| Compound | Symmetry | System | Functional | Electronic density of states near the Fermi level (within about 0.2 eV) [states/eV per atom] |
|---|---|---|---|---|
| Co1 Ni1 Si4 | P4/mmm | - | DFT (LDA) | 0.205 |
| TiAg | P4/nmm | (100) surface, 7.1 Å film | DFT (LDA) | 0.906 |